Simulation summary

TaPt$_{2}$Se$_{3}$Te$_{3}$ [P3m1, #156]
functional: r2SCAN+D3(BJ)
volume: 24.2 Å³/atom